Calculations on the removal of one surface atom as SiF4(g) on F-exchanged OH,H-co-terminated Si(100)-(2×1) (one OH and one H per dimer, every OH on the same side of the row) with 3.4 OH per nm² converted to F (1.18 nm² surface cell) with RPBE//r²SCAN+rVV10 (remark: not checked against measurements; an upper bound) yield a removal energy (at the easiest site found, with any ligands taken from the surface) of 4.36 eV.